AgPtPS₂ (Cmc2₁)
functional: r²SCAN+rVV10
remark: no self-trapped carrier was found
hole self-trapping energy: 0.00 eV